Q: What does PBEsol give for HfNbTi2Si4 in Pmmm (pressurized to 10 GPa)?
A: The density of states within about 0.2 eV of the Fermi energy is 0.501 states/eV per atom.

Q: What does PBE+D3 give for CuIn4AuSn4 in C2 ((001)-plane biaxial strain: +1.5%) (remark: doubtful: the k-mesh, or the interpolation on it, may be too coarse)?
A: The density of states within about 0.2 eV of the Fermi energy is 0.386 states/eV per atom.